DFT results

SrTiF5 (space group C2/c), at 4.5 GPa; r2SCANh; calculated band gap Eg: 2.49 eV
GaLiSe2 (space group P-4m2, no. 115); HSE06; ΔEf: -1.03 eV/atom